Calculated properties

LAK + Landauer transport predicts that Cl replacing Si at the (101) twin boundary of C54-type TiSi$_{2}$ (2.49 solutes/nm², a < b < c setting) (remark: the same calculation in r2SCAN missed its lab check on pure metals' clean boundaries; the solute hardly binds there; the solute's site lies off the boundary plane; may not be converged) has a solute-induced increase in specific grain boundary resistance of 0.203 fΩ m², a RA product of 1.17 fΩ m², an average probability of electron reflection of 43.1 % and a G/A (Landauer) of 0.3687 ×10¹⁵ S/m².

rev-vdW-DF2 predicts that adsorbed CH$_{3}$ on Al-terminated NiAl(100) has a shortest C–Al bond length between adsorbate and surface of 2.00 Å and a carbon–hydrogen bond length in the adsorbate of 1.10 Å.

HSE06 ΔSCF on r2SCAN geometries gives an O atom (neighbours Ga at 1.83 Å (which has 4 O), In at 2.11 Å (5 O), Zn at 2.18 Å (4 O), In at 2.33 Å (6 O); 1.65 Å from the defect) at an O vacancy (charge +2; the missing O was bonded to 1 In, 2 Ga and 1 Zn; nearest metals Zn at 2.2 Å, Ga at 2.3 Å, Ga at 2.4 Å, In at 2.5 Å and Zn at 3.4 Å) in amorphous In-Ga-Zn-O (In:Ga:Zn = 3:1:2) (remark: not checked against measurements; a learned potential made the glass; without the cell's charged background, about 0.2 eV higher per unit of positive charge) an O 1s binding energy relative to the average for oxygen in the defect-free film of 0.76 eV.

r²SCAN predicts that an In atom (neighbours O at 2.10, 2.11 and 2.19 Å; nearest metal Ga at 3.35 Å; 2.1 Å from the defect) with the most spin in its sphere at an O vacancy holding one H (charge 0; as H on metal; the missing O was bonded to 2 In and 1 Zn; nearest metals In at 2.1 Å, Zn at 2.2 Å, In at 2.4 Å, Ga at 3.1 Å and Ga at 3.8 Å) in reduced-density amorphous InGaZnO$_{4}$ (ρ = 4.75 g cm⁻³) (remark: a learned potential made the glass; it may ionize in a larger cell; this form is never the stable one in HSE06) has a s-like net spin within the atom's PAW radius of 0.214 electrons, a l = 1 projected spin population in the atom's PAW augmentation sphere of 0.077 electrons and a net spin of d character in the atom's projector augmented-wave sphere of -0.002 electrons.

optB88-vdW on rev-vdW-DF2 geometries predicts that an ordered monolayer of C6H6O (R-OH → RO* + H*, R = phenyl, H* on a surface anion) on clean anatase TiO$_{2}$(101) surface (molecular coverage 5.17 nm⁻², 2 per periodic cell) (remark: not checked against measurements) has a reaction energy per molecule relative to the uncoated surface and gas-phase molecules (negative = favorable) of -1.27 eV.

r²SCAN predicts that a Zn atom (bonded to 4 O at 1.92 to 2.11 Å) in amorphous indium-zinc oxide (1:3 In:Zn) (pristine, quenched model 5) (remark: such values missed their lab check; a learned potential made the glass) has a ⁶⁷Zn quadrupole coupling C_Q (eQV_zz/h) of 23.9 MHz and an asymmetry parameter of the nuclear quadrupole interaction of 0.66.

PBEsol + harmonic transition-state theory on rescaled r2SCAN geometries and vibrations predicts that interstitial B (B$_{\mathrm{i}}$) diffusion in Mo$_{3}$Al (Pm$\bar{3}$n, #223) (exposed to B$_{2}$H$_{6}$ and H$_{2}$ at 1 bar each, extrapolated from infinite dilution, ignoring compound formation) (remark: not checked against measurements) has a log10 permeability in atoms/(m·s) at 100 °C of -11.4, a log10 permeability in atoms/(m·s) at 400 °C of 6.1 and a log10 permeability in atoms/(m·s) at 800 °C of 14.2.

r²SCAN gives an In atom (bonded to 5 O; 3.35 Å from the defect) at an O vacancy holding one H (charge -1; as H on metal; the missing O was bonded to 5 Zn; nearest metals Zn at 1.8 Å, Zn at 1.9 Å, Zn at 2.1 Å, Zn at 2.2 Å and Zn at 2.3 Å) in amorphous indium-zinc oxide (1:2 In:Zn) (remark: such values missed their lab check, which had only other elements; a learned potential made the glass; it may ionize in a larger cell; metals trap two of the electrons, and in HSE06 such forms are almost never as stable as charge +1) a ¹¹⁵In quadrupole coupling C_Q (eQV_zz/h) of -160 MHz and an asymmetry parameter of the nuclear quadrupole interaction of 0.63.